Simulation summary

a shorted capacitor of monoclinic (P21/c) Hf0.5Zr0.5O2 (001) between Ir(110) electrodes, 8 cation planes thick, ordered alloy, clamped to the polar phase's lattice, twofold axis a along the polar phase's long axis, fcc Ir strained to fit the film, abrupt single-domain model / HSE06 band edges on the r²SCAN+rVV10 line-up (remark: this method missed its lab check) / electron barrier (mean of both interfaces) 2.47 eV / hole barrier (mean of both interfaces) 3.01 eV
(0001)-oriented wurtzite Al0.67Sc0.33N between shorted (110)-oriented molybdenum electrodes, 8 cation planes thick, ordered alloy with zigzag chains of the rarer cation, bcc Mo strained to fit the film, single domain, with Mg in place of all the outermost cations at its top interface, polarized toward the top interface / HSE06 band edges on the r²SCAN+rVV10 line-up (remark: this method missed its lab check; an interface reacted) / electron barrier (interface that the polarization points away from) 1.15 eV / electron barrier (interface that the polarization points toward) 1.35 eV / hole barrier (interface that the polarization points away from) 2.95 eV / hole barrier (interface that the polarization points toward) 2.75 eV
(001)-oriented ferroelectric PbZr0.5Ti0.5O3 film (P4mm) sandwiched between short-circuited nickel-terminated NiAl(001) electrodes, 17 cation planes thick, ending in (Zr,Ti)O2, ordered alloy, CsCl-type NiAl strained to fit the film, abrupt single-domain model / PBEsol on r²SCAN+rVV10 geometries (remark: the same calculation in HSE06 missed its lab check; carriers spilled into the film in r2SCAN+rVV10, so barriers and fields reflect a pinned band edge, not the interface) / electron barrier (interface that the polarization points away from) 1.07 eV / electron barrier (interface that the polarization points toward) -0.17 eV / hole barrier (interface that the polarization points away from) 1.35 eV / hole barrier (interface that the polarization points toward) 2.58 eV
orthorhombic (Pca2_1) ZrO2(001) ferroelectric capacitor with Zr(0001) electrodes at zero bias, t = 8 cation layers, hcp Zr strained to film, monodomain, abrupt interfaces, P = 0 for cubic fluorite / LDA on r²SCAN+rVV10 geometries (remark: the same calculation in HSE06 missed its lab check; the electrode is strained by up to 6.2%; an electrode reconstructed) / electron barrier (interface that the polarization points away from) 0.53 eV / electron barrier (interface that the polarization points toward) 0.40 eV
a shorted capacitor of wurtzite Al0.67Sc0.33N (0001) between Ti-ended TiN(111) electrodes, 8 cation planes thick, ordered alloy with zigzag chains of the rarer cation, rock-salt TiN strained to fit the film, abrupt single-domain model, with Nb in place of the metal of the electrode's first plane at its top interface, polarized toward the top interface / LDA on r²SCAN+rVV10 geometries (remark: the same calculation in HSE06 missed its lab check; the electrode is strained by up to 5.6%) / electron barrier (interface that the polarization points away from) 0.49 eV / electron barrier (interface that the polarization points toward) 1.34 eV / hole barrier (interface that the polarization points away from) 2.35 eV / hole barrier (interface that the polarization points toward) 1.50 eV
orthorhombic (Pca2_1) HfO2(111) ferroelectric capacitor with Ru(0001) electrodes at zero bias, 6 cation planes thick, hcp Ru strained to fit the film, abrupt single-domain model, polarization counted from cubic fluorite, with 1/2 H added for each outermost cation at its top interface, polarized toward the top interface / PBEsol with a finer k-mesh on r²SCAN+rVV10 geometries (remark: the same calculation in HSE06 missed its lab check) / electron barrier (interface that the polarization points away from) 1.82 eV / electron barrier (interface that the polarization points toward) 1.92 eV / hole barrier (interface that the polarization points away from) 2.56 eV / hole barrier (interface that the polarization points toward) 2.46 eV
a shorted capacitor of wurtzite Ga0.67Sc0.33N (0001) between Re(0001) electrodes, 8 cation planes thick, ordered alloy with zigzag chains of the rarer cation, hcp Re strained to fit the film, single domain / RPBE on r²SCAN+rVV10 geometries (remark: the same calculation in HSE06 missed its lab check; an interface reacted) / electron barrier (interface that the polarization points away from) 1.41 eV / electron barrier (interface that the polarization points toward) 1.54 eV / hole barrier (interface that the polarization points away from) 1.73 eV / hole barrier (interface that the polarization points toward) 1.60 eV
w-Al0.86Sc0.14N(0001) parallel-plate capacitor (WSi2(110) plates, shorted, V = 0), 8 cation planes thick, ordered alloy with zigzag chains of the rarer cation, tetragonal WSi2 strained to fit the film, abrupt single-domain model / RPBE on r²SCAN+rVV10 geometries (remark: the same calculation in HSE06 missed its lab check; the electrode is strained by up to 7.7%; an electrode reconstructed) / electron barrier (interface that the polarization points away from) 1.48 eV / electron barrier (interface that the polarization points toward) 1.88 eV / hole barrier (interface that the polarization points away from) 2.16 eV / hole barrier (interface that the polarization points toward) 1.76 eV
T-phase (P4mm) PbTiO3 (001) layer between two grounded Cu (001) contacts, TiO2-terminated bottom, PbO-terminated top, 16 cation monolayers, fcc Cu electrodes strained to match the film, abrupt single-domain supercell, polarization pointing toward the top electrode / PBEsol on r²SCAN+rVV10 geometries (remark: the same calculation in HSE06 missed its lab check; the electrode is strained by up to 8.7%; a band edge is near the Fermi level in r2SCAN+rVV10, so carriers may spill into the film) / electron barrier (interface that the polarization points away from) 0.82 eV / electron barrier (interface that the polarization points toward) 0.14 eV / hole barrier (interface that the polarization points away from) 0.85 eV / hole barrier (interface that the polarization points toward) 1.53 eV
hexagonal wurtzite Zn0.67Mg0.33O(0001) slab between the Hf-terminated (111) surfaces of two HfN electrodes shorted together, 8-cation-layer film, minority cations ordered in zigzag chains, rocksalt HfN electrodes strained to the film lattice, monodomain / HSE06 band edges on the r²SCAN+rVV10 line-up (remark: this method missed its lab check; an interface reacted; carriers spilled into the film in r2SCAN+rVV10, so barriers and fields reflect a pinned band edge, not the interface) / electron barrier (interface that the polarization points away from) 0.26 eV / electron barrier (interface that the polarization points toward) -0.63 eV / hole barrier (interface that the polarization points away from) 3.21 eV / hole barrier (interface that the polarization points toward) 4.09 eV
a shorted capacitor of polar (Pca21) HfO2 (001) between Ti-ended TiN(111) electrodes, 10 cation planes thick, rock-salt TiN strained to fit the film, abrupt single-domain model, polarization counted from cubic fluorite / spin-polarized r²SCAN+rVV10 on geometries relaxed without spin (remark: the same calculation in HSE06 missed its lab check) / electron barrier (interface that the polarization points away from) 1.14 eV / electron barrier (interface that the polarization points toward) 1.24 eV / hole barrier (interface that the polarization points away from) 3.82 eV / hole barrier (interface that the polarization points toward) 3.73 eV
FE Hf0.5Zr0.5O2(001) (Pca2_1) between Si-terminated CoSi2(001) plates with no voltage across them, 8 cation planes thick, ordered alloy, fluorite-type CoSi2 strained to fit the film, abrupt single-domain model, polarization counted from cubic fluorite, with 1/2 O removed for each outermost cation at its top interface, polarized toward the top interface / r²SCAN+rVV10 (remark: the same calculation in HSE06 missed its lab check; the electrode is strained by up to 5.1%) / electron barrier (interface that the polarization points away from) 1.50 eV / electron barrier (interface that the polarization points toward) 1.30 eV / hole barrier (interface that the polarization points away from) 3.08 eV / hole barrier (interface that the polarization points toward) 3.28 eV
a shorted capacitor of polar (Pca21) Hf0.5Zr0.5O2 (001) between O-ended RuO2(100) electrodes, 8 cation planes thick, ordered alloy, rutile RuO2 strained to fit the film, abrupt single-domain model, polarization counted from cubic fluorite, with 1/2 O removed and 1/2 F added for each outermost cation at its top interface, polarized away from the top interface / spin-polarized r²SCAN+rVV10 on geometries relaxed without spin (remark: the same calculation in HSE06 missed its lab check; sensitive to spin) / electron barrier (interface that the polarization points away from) 3.09 eV / electron barrier (interface that the polarization points toward) 1.87 eV / hole barrier (interface that the polarization points away from) 1.50 eV / hole barrier (interface that the polarization points toward) 2.72 eV
shorted Pt(110)/t-Hf0.5Zr0.5O2(100) (P42/nmc)/Pt(110) capacitor, 8 cation planes thick, ordered alloy, clamped to the polar phase's lattice, pseudocubic indices, fourfold axis in the plane along the polar phase's long axis, fcc Pt strained to fit the film, abrupt single-domain model / RPBE on r²SCAN+rVV10 geometries (remark: the same calculation in HSE06 missed its lab check; the electrode is strained by up to 5.7%; an electrode reconstructed) / electron barrier (mean of both interfaces) 1.96 eV / hole barrier (mean of both interfaces) 2.31 eV
orthorhombic (Pca2_1) ZrO2(001) ferroelectric capacitor with Mo(110) electrodes at zero bias, 8 cation planes thick, bcc Mo strained to fit the film, abrupt single-domain model, polarization counted from cubic fluorite, with 1/2 O removed and 1/2 N added for each outermost cation at its top interface, polarized away from the top interface / LDA on r²SCAN+rVV10 geometries (remark: the same calculation in HSE06 missed its lab check) / electron barrier (interface that the polarization points away from) 1.02 eV / electron barrier (interface that the polarization points toward) 1.10 eV / hole barrier (interface that the polarization points away from) 2.78 eV / hole barrier (interface that the polarization points toward) 2.70 eV
(0001)-oriented wurtzite GaN between shorted (110)-oriented vanadium electrodes, N = 8 cation layers, bcc V electrodes in-plane strained to the film, one domain / HSE06 band edges on the r²SCAN+rVV10 line-up (remark: this method missed its lab check; an interface reacted; a band edge is near the Fermi level in r2SCAN+rVV10, so carriers may spill into the film; in GaN, electron barriers came out too high and hole barriers too low) / electron barrier (interface that the polarization points away from) 0.39 eV / electron barrier (interface that the polarization points toward) 1.57 eV / hole barrier (interface that the polarization points away from) 2.84 eV / hole barrier (interface that the polarization points toward) 1.65 eV